r²SCAN run on ScNi2Zn in Fm-3m finished: solar absorptance α_s (flat surface) = 37 %, negative of the ratio of the real to the imaginary part of the permittivity at 800 nm = 0.72, optical reflectivity at a wavelength of 800 nm = 65 %, visible light transmission (VLT) at 10 nm film thickness = 33 %